When MnCo<sub>4</sub>Ni<sub>3</sub> (P-4m2) ((100)-plane biaxial strain: +1.6%) is calculated with PET-OMat-S (machine-learned potential), the volume is 11.2 Å³/atom.